First-principles data

1. Co2NiAl [I-4m2, tetragonal], (100) facet, 3.6 Å slab: DFT (PBEsol) average nearest-neighbour interatomic distance 2.343 Å, film thickness t from the outermost nuclear positions 2.246 Å, shortest nearest-neighbor distance 2.306 Å
2. BaAu [Pnma, orthorhombic], (100) facet, 8.3 Å slab: DFT (PBEsol) average nearest-neighbour interatomic distance 3.133 Å, film thickness t from the outermost nuclear positions 6.947 Å, shortest nearest-neighbor distance 3.004 Å